Calculated properties

HSE06 predicts that Cu$_{6}$AgNi (Pmm2) (biaxially strained by +2% in the (010) plane) has a mean atomic volume of 13 A^3/atom.